TiWRuPt [P4mm] / PET-OMat-S (machine-learned potential) / average volume per atom: 15.6 A^3/atom
Y2Mn2O3S3 [P-4m2] / DFT (PBEsol) / average volume per atom: 15.6 A^3/atom
CoPd [R-3m], +0.75% uniaxial strain along [0001] / DFT (PBE) / average volume per atom: 13.4 A^3/atom
RuNiCu [P3m1] / DFT (PBE) / average volume per atom: 12.4 A^3/atom